BaPd4Ga8 (I4/mmm, #139); r2SCAN meta-GGA; unscreened free-carrier plasma energy ħω_p: 4.27 eV; minimum unscreened plasma energy over polarizations: 3.30 eV; lowest plasmon energy ħω_pl: 13.21 eV; LSPR quality factor −ε′/ε″ (λ = 633 nm): 0.11; percentage of solar radiation absorbed by an opaque slab: 36 %; luminous transmittance T_lum for a 10 nm thin film: 18 %
Mg2RhIn2 (Ibam, #72); r2SCAN meta-GGA; unscreened free-carrier plasma energy ħω_p: 5.01 eV; minimum unscreened plasma energy over polarizations: 3.82 eV; lowest plasmon energy ħω_pl: 12.13 eV; LSPR quality factor −ε′/ε″ (λ = 633 nm): 0.60; percentage of solar radiation absorbed by an opaque slab: 28 %; luminous transmittance T_lum for a 10 nm thin film: 25 %
ordered Hf2In0.5Ga0.5P (P-6m2, #187); r2SCAN meta-GGA; unscreened free-carrier plasma energy ħω_p: 3.07 eV; minimum unscreened plasma energy over polarizations: 2.52 eV; lowest plasmon energy ħω_pl: 18.01 eV; percentage of solar radiation absorbed by an opaque slab: 46 %; luminous transmittance T_lum for a 10 nm thin film: 22 %; width of the energy range where the principal components of Re ε differ in sign: 0.00 eV
LaCu3Zn2 (Cmcm, #63); r2SCAN meta-GGA; unscreened free-carrier plasma energy ħω_p: 3.69 eV; minimum unscreened plasma energy over polarizations: 3.23 eV; lowest plasmon energy ħω_pl: 11.93 eV; LSPR quality factor −ε′/ε″ (λ = 633 nm): 0.42; percentage of solar radiation absorbed by an opaque slab: 33 %; luminous transmittance T_lum for a 10 nm thin film: 27 %
Pd7InBi2Sb2 (C2/m, #12); r2SCAN meta-GGA; unscreened free-carrier plasma energy ħω_p: 4.19 eV; minimum unscreened plasma energy over polarizations: 2.41 eV; lowest plasmon energy ħω_pl: 13.33 eV; LSPR quality factor −ε′/ε″ (λ = 633 nm): 0.64; percentage of solar radiation absorbed by an opaque slab: 31 %; luminous transmittance T_lum for a 10 nm thin film: 23 %
Sc3GeN (Cmcm, #63); r2SCAN meta-GGA; unscreened free-carrier plasma energy ħω_p: 3.38 eV; minimum unscreened plasma energy over polarizations: 1.42 eV; lowest plasmon energy ħω_pl: 14.55 eV; percentage of solar radiation absorbed by an opaque slab: 55 %; luminous transmittance T_lum for a 10 nm thin film: 37 %; width of the energy range where the principal components of Re ε differ in sign: 0.00 eV
α-Ce (Fm-3m); r2SCAN meta-GGA; unscreened free-carrier plasma energy ħω_p: 4.78 eV; lowest plasmon energy ħω_pl: 10.83 eV; LSPR quality factor −ε′/ε″ (λ = 633 nm): 0.33; percentage of solar radiation absorbed by an opaque slab: 26 %; luminous transmittance T_lum for a 10 nm thin film: 8 %; absorptive part ε2 of the interband dielectric function averaged from 800 to 2500 nm: 95
HfZrRh (I4mm, #107); r2SCAN meta-GGA; unscreened free-carrier plasma energy ħω_p: 4.13 eV; minimum unscreened plasma energy over polarizations: 3.66 eV; percentage of solar radiation absorbed by an opaque slab: 41 %; luminous transmittance T_lum for a 10 nm thin film: 17 %; absorptive part ε2 of the interband dielectric function averaged from 800 to 2500 nm: 37
Ba2Rh3Sn (R-3m, #166); r2SCAN meta-GGA; unscreened free-carrier plasma energy ħω_p: 3.65 eV; minimum unscreened plasma energy over polarizations: 3.48 eV; lowest plasmon energy ħω_pl: 11.78 eV; LSPR quality factor −ε′/ε″ (λ = 633 nm): 0.18; percentage of solar radiation absorbed by an opaque slab: 46 %; luminous transmittance T_lum for a 10 nm thin film: 29 %
Pd3Au2Sn8 (Cmmm, #65); r2SCAN meta-GGA; unscreened free-carrier plasma energy ħω_p: 5.62 eV; minimum unscreened plasma energy over polarizations: 5.52 eV; lowest plasmon energy ħω_pl: 12.69 eV; LSPR quality factor −ε′/ε″ (λ = 633 nm): 1.1; percentage of solar radiation absorbed by an opaque slab: 25 %; luminous transmittance T_lum for a 10 nm thin film: 28 %
YSc3Ni2 (Pmc21, #26); r2SCAN meta-GGA; unscreened free-carrier plasma energy ħω_p: 2.53 eV; minimum unscreened plasma energy over polarizations: 1.82 eV; lowest plasmon energy ħω_pl: 12.80 eV; LSPR quality factor −ε′/ε″ (λ = 633 nm): 0.07; percentage of solar radiation absorbed by an opaque slab: 45 %; luminous transmittance T_lum for a 10 nm thin film: 29 %
MgZn6Ga12 (R-3); r2SCAN meta-GGA; unscreened free-carrier plasma energy ħω_p: 5.74 eV; minimum unscreened plasma energy over polarizations: 5.61 eV; lowest plasmon energy ħω_pl: 13.39 eV; LSPR quality factor −ε′/ε″ (λ = 633 nm): 1.5; percentage of solar radiation absorbed by an opaque slab: 16 %; luminous transmittance T_lum for a 10 nm thin film: 12 %
Cu5As (Cmme, #67); r2SCAN meta-GGA; unscreened free-carrier plasma energy ħω_p: 4.92 eV; minimum unscreened plasma energy over polarizations: 4.72 eV; lowest plasmon energy ħω_pl: 16.89 eV; LSPR quality factor −ε′/ε″ (λ = 633 nm): 0.71; percentage of solar radiation absorbed by an opaque slab: 29 %; luminous transmittance T_lum for a 10 nm thin film: 23 %
Pt3Cu12Au (P4/mmm, #123); r2SCAN meta-GGA; unscreened free-carrier plasma energy ħω_p: 6.27 eV; minimum unscreened plasma energy over polarizations: 6.13 eV; LSPR quality factor −ε′/ε″ (λ = 633 nm): 0.70; percentage of solar radiation absorbed by an opaque slab: 31 %; luminous transmittance T_lum for a 10 nm thin film: 27 %; width of the energy range where the principal components of Re ε differ in sign: 0.00 eV
RhCuSn4 (I41/amd, #141); r2SCAN meta-GGA; unscreened free-carrier plasma energy ħω_p: 5.15 eV; lowest plasmon energy ħω_pl: 14.50 eV; LSPR quality factor −ε′/ε″ (λ = 633 nm): 0.29; percentage of solar radiation absorbed by an opaque slab: 34 %; luminous transmittance T_lum for a 10 nm thin film: 16 %; width of the energy range where the principal components of Re ε differ in sign: 0.00 eV
Sr2ZnBiN (P4/mmm, #123); r2SCAN meta-GGA; unscreened free-carrier plasma energy ħω_p: 2.36 eV; minimum unscreened plasma energy over polarizations: 1.53 eV; lowest plasmon energy ħω_pl: 10.08 eV; percentage of solar radiation absorbed by an opaque slab: 58 %; luminous transmittance T_lum for a 10 nm thin film: 41 %; width of the energy range where the principal components of Re ε differ in sign: 1.03 eV
BaMgAg (P-62m, #189); r2SCAN meta-GGA; unscreened free-carrier plasma energy ħω_p: 3.00 eV; minimum unscreened plasma energy over polarizations: 2.63 eV; lowest plasmon energy ħω_pl: 8.62 eV; LSPR quality factor −ε′/ε″ (λ = 633 nm): 0.81; percentage of solar radiation absorbed by an opaque slab: 35 %; luminous transmittance T_lum for a 10 nm thin film: 42 %
RuPt8 (I4/mmm, #139); r2SCAN meta-GGA; unscreened free-carrier plasma energy ħω_p: 6.71 eV; minimum unscreened plasma energy over polarizations: 6.65 eV; LSPR quality factor −ε′/ε″ (λ = 633 nm): 0.86; percentage of solar radiation absorbed by an opaque slab: 23 %; luminous transmittance T_lum for a 10 nm thin film: 15 %; width of the energy range where the principal components of Re ε differ in sign: 0.00 eV
ordered BaIn0.5Ga1.5Al2 (P-4m2, #115); r2SCAN meta-GGA; unscreened free-carrier plasma energy ħω_p: 3.58 eV; minimum unscreened plasma energy over polarizations: 1.66 eV; lowest plasmon energy ħω_pl: 11.85 eV; percentage of solar radiation absorbed by an opaque slab: 40 %; luminous transmittance T_lum for a 10 nm thin film: 15 %; width of the energy range where the principal components of Re ε differ in sign: 0.02 eV
Ru2SnP (Pmmn); r2SCAN meta-GGA; unscreened free-carrier plasma energy ħω_p: 3.56 eV; minimum unscreened plasma energy over polarizations: 3.22 eV; lowest plasmon energy ħω_pl: 20.74 eV; percentage of solar radiation absorbed by an opaque slab: 49 %; luminous transmittance T_lum for a 10 nm thin film: 33 %; width of the energy range where the principal components of Re ε differ in sign: 0.00 eV
Ni3Zn5 (Cmmm); r2SCAN meta-GGA; unscreened free-carrier plasma energy ħω_p: 5.51 eV; minimum unscreened plasma energy over polarizations: 4.70 eV; lowest plasmon energy ħω_pl: 13.76 eV; LSPR quality factor −ε′/ε″ (λ = 633 nm): 0.43; percentage of solar radiation absorbed by an opaque slab: 37 %; luminous transmittance T_lum for a 10 nm thin film: 39 %
Y2NiS (Cmcm, #63); r2SCAN meta-GGA; unscreened free-carrier plasma energy ħω_p: 3.06 eV; minimum unscreened plasma energy over polarizations: 1.46 eV; lowest plasmon energy ħω_pl: 12.94 eV; LSPR quality factor −ε′/ε″ (λ = 633 nm): 0.46; percentage of solar radiation absorbed by an opaque slab: 44 %; luminous transmittance T_lum for a 10 nm thin film: 41 %
BaAu4In (C2/m, #12); r2SCAN meta-GGA; unscreened free-carrier plasma energy ħω_p: 3.79 eV; minimum unscreened plasma energy over polarizations: 3.28 eV; LSPR quality factor −ε′/ε″ (λ = 633 nm): 0.77; percentage of solar radiation absorbed by an opaque slab: 34 %; luminous transmittance T_lum for a 10 nm thin film: 32 %; width of the energy range where the principal components of Re ε differ in sign: 0.00 eV
Y2CuIn8 (P4/mmm, #123); r2SCAN meta-GGA; unscreened free-carrier plasma energy ħω_p: 4.98 eV; minimum unscreened plasma energy over polarizations: 4.21 eV; lowest plasmon energy ħω_pl: 11.99 eV; LSPR quality factor −ε′/ε″ (λ = 633 nm): 0.62; percentage of solar radiation absorbed by an opaque slab: 28 %; luminous transmittance T_lum for a 10 nm thin film: 16 %
Na4MgIn3 (P-4m2, #115); r2SCAN meta-GGA; unscreened free-carrier plasma energy ħω_p: 3.92 eV; minimum unscreened plasma energy over polarizations: 3.79 eV; lowest plasmon energy ħω_pl: 10.11 eV; LSPR quality factor −ε′/ε″ (λ = 633 nm): 0.36; percentage of solar radiation absorbed by an opaque slab: 38 %; luminous transmittance T_lum for a 10 nm thin film: 16 %
V4W3Mo4 (C2/m, #12); r2SCAN meta-GGA; unscreened free-carrier plasma energy ħω_p: 5.89 eV; minimum unscreened plasma energy over polarizations: 5.18 eV; lowest plasmon energy ħω_pl: 10.86 eV; LSPR quality factor −ε′/ε″ (λ = 633 nm): 0.05; percentage of solar radiation absorbed by an opaque slab: 35 %; luminous transmittance T_lum for a 10 nm thin film: 16 %
Zr3NiPtAuAl3 (P-6, #174); r2SCAN meta-GGA; unscreened free-carrier plasma energy ħω_p: 2.63 eV; minimum unscreened plasma energy over polarizations: 1.67 eV; lowest plasmon energy ħω_pl: 16.17 eV; percentage of solar radiation absorbed by an opaque slab: 42 %; luminous transmittance T_lum for a 10 nm thin film: 21 %; width of the energy range where the principal components of Re ε differ in sign: 0.00 eV
ordered Hf0.5Zr0.5B2 (P6/mmm, #191); r2SCAN meta-GGA; unscreened free-carrier plasma energy ħω_p: 4.59 eV; minimum unscreened plasma energy over polarizations: 4.30 eV; lowest plasmon energy ħω_pl: 21.58 eV; percentage of solar radiation absorbed by an opaque slab: 45 %; luminous transmittance T_lum for a 10 nm thin film: 22 %; width of the energy range where the principal components of Re ε differ in sign: 0.00 eV
Ca3MgNi2 (C2/m, #12); r2SCAN+rVV10; unscreened free-carrier plasma energy ħω_p: 3.03 eV; minimum unscreened plasma energy over polarizations: 2.72 eV; lowest plasmon energy ħω_pl: 10.02 eV; LSPR quality factor −ε′/ε″ (λ = 633 nm): 0.59; percentage of solar radiation absorbed by an opaque slab: 37 %; luminous transmittance T_lum for a 10 nm thin film: 44 %
CaYPt2Ga4 (Amm2, #38); r2SCAN meta-GGA; unscreened free-carrier plasma energy ħω_p: 4.74 eV; minimum unscreened plasma energy over polarizations: 4.18 eV; lowest plasmon energy ħω_pl: 14.02 eV; percentage of solar radiation absorbed by an opaque slab: 42 %; luminous transmittance T_lum for a 10 nm thin film: 24 %; width of the energy range where the principal components of Re ε differ in sign: 0.00 eV
BaAu2ZnAl (I-4m2, #119); r2SCAN meta-GGA; unscreened free-carrier plasma energy ħω_p: 4.96 eV; minimum unscreened plasma energy over polarizations: 3.38 eV; lowest plasmon energy ħω_pl: 8.51 eV; LSPR quality factor −ε′/ε″ (λ = 633 nm): 0.56; percentage of solar radiation absorbed by an opaque slab: 34 %; luminous transmittance T_lum for a 10 nm thin film: 25 %
Ca2GaSn4 (I4/mmm); r2SCAN meta-GGA; unscreened free-carrier plasma energy ħω_p: 5.51 eV; minimum unscreened plasma energy over polarizations: 3.41 eV; lowest plasmon energy ħω_pl: 12.77 eV; LSPR quality factor −ε′/ε″ (λ = 633 nm): 1.4; percentage of solar radiation absorbed by an opaque slab: 24 %; luminous transmittance T_lum for a 10 nm thin film: 27 %